Crystal & Space group & Case & Theory & Remark & Result \\
\hline
CuIr$_2$P$_2$I$_2$ & F-43m, #216 & - & r2SCAN meta-GGA & doubtful & N(E) within ~0.4 eV of E$_F$ 0.502 states/eV per atom \\
tetragonal K2SnBr6 & P4/mnc & - & MACE-MPA-0 (machine-learned potential) & - & V/N 36.3 Å³/atom \\
InScSe$_3$ & P6$_3$/mmc, #194 & - & mBJ & - & average electron effective mass 0.15 mₑ \\
Hg$_2$ZnS$_3$ & P3m1, #156 & in the Cd$_2$ZnS$_3$ lattice & MACE-MPA-0 (machine-learned potential) & - & incompressibility 59 GPa \\